{"compound": "gaseous AlCl3(NCMe)⁺", "system": "doublet, cation of: (acetonitrile)trichloroaluminium", "method": "ωB97X-D3(BJ)", "largest Cl-Al-N angle [degrees]": 111}
{"compound": "gaseous AlCl3(NHMe2)⁻", "system": "doublet, anion of: trichloro(dimethylamine)aluminium", "method": "ωB97X-D3(BJ)", "remark": "the ion is at best metastable", "largest Cl-Al-N angle [degrees]": 95}
{"compound": "gaseous AlCl3(py)⁺", "system": "doublet, cation of: trichloro(pyridine)aluminium", "method": "ωB97X-D3(BJ)", "largest Cl-Al-N angle [degrees]": 113}